Q: What does RPBE//rev-vdW-DF2 give for the reaction COOH* → CO2* + H* on Co(0001) (remark: not checked against measurements)?
A: The energy change of the surface reaction, each species adsorbed on its own is -0.69 eV.

Q: What does r2SCAN+rVV10//rev-vdW-DF2 give for the reaction SiHN(CH3)2* → SiN(CH3)2* + H* on Mo(111) (remark: not checked against measurements)?
A: The energy change of the surface reaction, each species adsorbed on its own is -0.28 eV.

Q: What does optB88-vdW//rev-vdW-DF2 give for the reaction RuH2* → RuH* + H* on Ru(0001) (remark: this method puts whole depositions too far uphill)?
A: The energy change of the surface reaction, each species adsorbed on its own is -0.11 eV.

Task: estimate the r2SCAN+rVV10 result for the reaction Hf-O + H2 → Hf-H + H-O of one molecule with one Hf-O bond in amorphous HfSiO4 (mean over 3 typical bonds) (remark: this method missed its lab check on reaction energies; a learned potential made the glass; the search is unsure in glasses with a metal; at some sites the attacked bond doesn't fully break).
Answer: ΔrE relative to the infinitely separated molecule and glass, negative if exoergic 1.34 eV

Q: What does r2SCAN+rVV10//rev-vdW-DF2 give for the reaction cyclo[CCCH2CH2CCHCH2CH]* + O* → cyclo[CCCH2CH2CCCH2CH]* + OH* on Ir(111) (remark: not checked against measurements)?
A: The energy change of the surface reaction, each species adsorbed on its own is 0.11 eV.

Q: What does rev-vdW-DF2//r2SCAN+rVV10 give for the reaction O-H* + Hf(NEtMe)4 → O-Hf(NEtMe)3* + HNEtMe (Hf(NEtMe)4 = tetrakis(ethylmethylamido)hafnium) on amorphous WO3 slab with a surface OH density of 4.1 per nm², modeling the native oxide on tungsten (1.46 nm² cell) (remark: not checked against measurements; one patch of a glass that a learned potential made)?
A: The reaction energy to the adsorbed products, relative to the separated reactants is -2.29 eV, the E(separated products) − E(separated reactants) is -1.45 eV, the ΔE_rxn (separated reactants → separated products, surface annealed) is -1.91 eV and the ΔE_des (gaseous product) is 0.84 eV.

Task: estimate the optB88-vdW//rev-vdW-DF2 result for splitting of Al(C2H5)3Cl* into Al(C2H5)2Cl* + C2H5* on the mixed aluminum/iridium-terminated IrAl(110) surface (remark: this method puts whole depositions too far uphill; a bond is so stretched that an adsorbate may be little more than its pieces).
Answer: energy change of the surface reaction, each species adsorbed on its own -0.93 eV

Q: What does r2SCAN+rVV10 give for the reaction O-H* + Mo(PhEt)2 → O-Mo(PhEt)(PhEt·H)* (Mo(PhEt)2 = bis(ethylbenzene)molybdenum) at a full inhibitor layer of acetylacetone (enol) (bound by Hacac + OH* → C5H7O2* + H2O; 3.6 per nm²), less one molecule per cell, on a-Al2O3 with a surface OH coverage of 7.2 per nm² (1.11 nm² cell) (remark: not checked against measurements; one patch of a glass that a learned potential made; the slab has a lower form)?
A: The reaction energy to the adsorbed products, relative to the separated reactants is 1.34 eV.

Q: What does RPBE//r2SCAN+rVV10 give for the etch step *CuF + *F → CuF2(g) (the Cu is an adatom, and takes F from the terrace) on Cu(111) with 4.6 F/nm² on the terrace (0.88 nm² cell) (remark: not checked against measurements)?
A: The ΔE to the adsorbed final state, prior to desorption is -0.56 eV.

Task: estimate the optB88-vdW//rev-vdW-DF2 result for the elementary step CHCHCC* → CCHCC* + H* at the Al/Co-terminated (110) surface of CoAl (remark: not checked against measurements).
Answer: energy change of the surface reaction, each species adsorbed on its own -0.07 eV

Task: estimate the PBE0-D3(BJ) on r2SCAN+rVV10 geometries result for the reaction Si-O + NH3 → Si-NH2 + H-O of one molecule with one Si-O bond in a-SiO2 with OH:Si = 1:6 (Si36O75H6 cell) (at one 1.61 Å bond picked as typical, with the attacked Si bonded to 4 O, and the leaving O to 2 Si at an angle of 134° to the bond) (remark: the same calculation in r2SCAN+rVV10 missed its lab check on reaction energies; the glass is a bond-switching model).
Answer: ΔrE relative to the infinitely separated molecule and glass, negative if exoergic 1.06 eV

Q: What does optB88-vdW//rev-vdW-DF2 give for Cl atom transfer from adsorbed SiH2Cl to the Si-terminated NiSi2(111) surface, leaving SiH2* (remark: not checked against measurements)?
A: The energy change of the surface reaction, each species adsorbed on its own is -0.03 eV.